When Ga2Al2NP3 (C2) is calculated with r2SCAN meta-GGA, the formation energy is -0.6 eV/atom.
When BaPbLu4O8 (Amm2) is calculated with CHGNet 0.3.0 (machine-learned potential), the volume is 15 Å³/atom.
We ran DD-RSH-CAM on MgCN2 (I-42d) and found that its calculated smallest direct gap is 7.617 eV.
When BiRhI6 (C2) (under uniaxial strain of -1.5% in the [100] direction) is calculated with HSE06+D3(BJ), the volume is 36 Å³/atom.
When Nb2MoO8 (P1) (+2.4% biaxial strain in the (001) plane, other dimensions held) is calculated with optB86b-vdW, the calculated band gap is 2.1 eV.
We ran r2SCAN meta-GGA on ScZr2HgN (P4/mmm) (remark: without LO-TO splitting) and found that its highest zone-center phonon is 536 cm-1.
We ran GGA-PBEsol on SnGe2SiS8 (P-4) and found that its volume is 24 Å³/atom.
We ran r2SCAN meta-GGA on Zr3MoIr2 (Cmmm) and found that its volume is 18 Å³/atom.
When BaSrLaRuO6 (R3) (under uniaxial strain of +3% in the [11-20] direction) is calculated with GGA-PBEsol (remark: not the ground state), the lowest optical phonon at the zone centre (negative if imaginary) is 57.87 cm⁻¹.
When CdGeN2 (R-3m) is calculated with GGA-PBEsol (remark: without LO-TO splitting), the highest zone-center phonon is 896 cm-1.
When LiAlSe2O8 (C2/m) is calculated with MS-PBEl, the formation energy is -1.3 eV/atom.
When CuGe4SSe4 (R3m) is calculated with WC, the calculated band gap is 0.0 eV.
When Sc4In2AsTe (Cmmm) is calculated with HISS, the lowest optical phonon at the zone centre (negative if imaginary) is 65.74 cm⁻¹.
When SbTe5 (P2/m) is calculated with GGA-PBEsol, the formation energy is 0.0 eV/atom.
When L12 Ni3Pd is calculated with rVV10, the density of states within about 0.2 eV of the Fermi level is 1.691 states/eV per atom, the mean Fermi velocity is 2.489 10⁵ m/s, the spin polarisation near the Fermi level is -78.83 %, the shear modulus (Hill average) is 80.00 GPa, the Young's modulus (Hill average) is 209.4 GPa and the elastic constant C11 is 251.5 GPa.
We ran HISS+SOC on HfNi5Al4 (P4/mmm) and found that its calculated band gap is 0.0 eV.